Computed values

amorphous InGaZnO4, O atom (bonded to 1 Ga and 2 Zn; to 2 Ga and 2 Zn without the defect; 3.12 Å from the defect) at an O vacancy (charge 0; the missing O was bonded to 1 In, 1 Ga and 2 Zn; nearest metals Ga at 1.8 Å, In at 2.3 Å, Zn at 2.5 Å, Zn at 2.5 Å and Zn at 3.2 Å) by LAK on r2SCAN geometries (remark: such values missed their lab check; a learned potential made the glass) => electric quadrupole coupling constant C_Q of the O-17 nucleus -3.80 MHz